DFT results

Q: What does DFT (PBEsol) give for TiNi2Pt2 (P2/c) (2 + 2 superlattice)?
A: The mean atomic volume is 13.3 Å^3/atom.

Task: estimate the r2SCAN meta-GGA result for ZnCdC2N4 (R-3m) (2 + 2 superlattice).
Answer: mean atomic volume 11.9 Å^3/atom

Q: What does r2SCAN meta-GGA give for Ni2CuAuSn8 (P4/mmm) (2 + 2 superlattice)?
A: The mean atomic volume is 21.9 Å^3/atom.

Task: estimate the DFT (PBEsol) result for A15 Ta₃Ge (#223).
Answer: mean atomic volume 16.8 Å^3/atom

Q: What does MACE-MPA-0 (machine-learned potential) give for ScTlCu₂O₄ (#187) (SL with (m, n) = (2, 2))?
A: The mean atomic volume is 14.4 Å^3/atom.

Task: estimate the DFT (PBEsol) result for InCrFBr₂ (#123).
Answer: mean atomic volume 22.4 Å^3/atom

Q: What does PET-OMAD-S (machine-learned potential) give for Ca2AgN (Cmcm)?
A: The mean atomic volume is 19.6 Å^3/atom.

Task: estimate the HSE06 hybrid DFT result for scheelite-type BaWO₄ (#88).
Answer: mean atomic volume 17.0 Å^3/atom

Task: estimate the SevenNet-0 (machine-learned potential) result for CaMnO₂ (#47) (SL with (m, n) = (3, 3)).
Answer: mean atomic volume 12.8 Å^3/atom

Q: What does MACE-MPA-0 (machine-learned potential) give for VCrPt₂ (#123) (SL with (m, n) = (2, 2))?
A: The mean atomic volume is 14.3 Å^3/atom.

Q: What does HSE06 hybrid DFT give for K₂ScInO₄ (#187) (SL with (m, n) = (2, 2))?
A: The mean atomic volume is 14.1 Å^3/atom.

Task: estimate the DFT (PBEsol) result for inverse perovskite Ti₃InN.
Answer: mean atomic volume 14.3 Å^3/atom

Q: What does SevenNet-0 (machine-learned potential) give for TbYCuInC (Pmmm) (3 + 3 superlattice)?
A: The mean atomic volume is 20.4 Å^3/atom.

Task: estimate the r2SCAN meta-GGA result for Cs2BiSbTe4 (Pm) (2 + 2 superlattice).
Answer: mean atomic volume 40.7 Å^3/atom

Task: estimate the EAM (force field) result for Zr4NiCo (I422).
Answer: mean atomic volume 18.0 Å^3/atom

Task: estimate the r2SCAN meta-GGA result for BaSrO4 (P-1) (2 + 2 superlattice) (remark: doubtful: two programs disagree under PBEsol).
Answer: mean atomic volume 15.5 Å^3/atom

Task: estimate the PET-OMat-S (machine-learned potential) result for Nb₄P₂BN (#187) (SL with (m, n) = (2, 2)).
Answer: mean atomic volume 14.0 Å^3/atom

Task: estimate the SevenNet-0 (machine-learned potential) result for Au₃InBi₂ (#139).
Answer: mean atomic volume 26.1 Å^3/atom

Q: What does DFT (PBEsol) give for MgZnC₃ (#13) (SL with (m, n) = (2, 2))?
A: The mean atomic volume is 12.2 Å^3/atom.

Task: estimate the HSE06 hybrid DFT result for CsScTe₂ (#166).
Answer: mean atomic volume 36.0 Å^3/atom

Q: What does r2SCAN meta-GGA give for ZrNbC (#164) (SL with (m, n) = (2, 2))?
A: The mean atomic volume is 15.6 Å^3/atom.

Task: estimate the DFT (PBEsol) result for ordered FeCo₂Al₀.₅Ga₀.₅ (#123) (SL with (m, n) = (1, 1)).
Answer: mean atomic volume 11.1 Å^3/atom

Task: estimate the HSE06 hybrid DFT result for ordered K₀.₅Na₀.₅YbSe₂ (#187) (SL with (m, n) = (1, 1)).
Answer: mean atomic volume 26.6 Å^3/atom

Q: What does PET-OMat-S (machine-learned potential) give for NiPtZn₆ (#123) (SL with (m, n) = (1, 1))?
A: The mean atomic volume is 13.9 Å^3/atom.

Task: estimate the PBEsol+U result for ordered Zr₀.₅Ti₀.₅O₂ (#51) (SL with (m, n) = (2, 2)).
Answer: mean atomic volume 13.0 Å^3/atom

Q: What does r2SCAN+rVV10 give for ReTe₂ (#194)?
A: The mean atomic volume is 26.5 Å^3/atom.

Q: What does r2SCAN meta-GGA give for Pt2Pd2Ni2AlGa (Pmmm) (1 + 1 superlattice) (remark: doubtful)?
A: The mean atomic volume is 13.5 Å^3/atom.

Q: What does PET-MAD-S 1.6 (machine-learned potential) give for InGaBiAs (#25) (SL with (m, n) = (1, 1))?
A: The mean atomic volume is 30.1 Å^3/atom.

Task: estimate the DFT (PBEsol) result for Hf4Au2AlIn (P4/nmm) (2 + 2 superlattice).
Answer: mean atomic volume 18.9 Å^3/atom

Task: estimate the MACE-MPA-0 (machine-learned potential) result for IrPtSi₂ (#26) (SL with (m, n) = (3, 3)).
Answer: mean atomic volume 14.9 Å^3/atom

Task: estimate the BLYP result for ordered Mg₀.₅Cd₀.₅Se (#122).
Answer: mean atomic volume 29.4 Å^3/atom

Q: What does DFT (PBEsol) give for InAu₃Sb (#59)?
A: The mean atomic volume is 20.7 Å^3/atom.